Calculated properties

Within HSE06 at r2SCAN's lattice, a pair made of substitutional Hf on the Si site and a H interstitial in α-quartz silicon(IV) oxide (P3₂21, No. 154) (charge -1, C1 symmetry, local vibrational mode: the 3rd highest of 4, in a phonon gap) (remark: its lab check passed, but had no case like this) is found to have a harmonic vibrational frequency (72-site supercell, single k-point) of 978 1/cm. Within r2SCAN+rVV10, the band of the Ge-Si stretch of SiH bonded to two Cl and Ge (mixed with the skeletal bend at SiH bonded to two Cl and Ge; one mode per cell) at the reacting site after the step SiH2Cl2(g) → SiHCl2* + H* (at two bonded surface atoms (bare Ge and bare Ge)) on otherwise H-covered Si(110) (1.3 nm² cell) (remark: the product may have lower forms) is found to have a harmonic normal-mode frequency of 331 1/cm and an ω_harm (D in place of H) of 319 1/cm.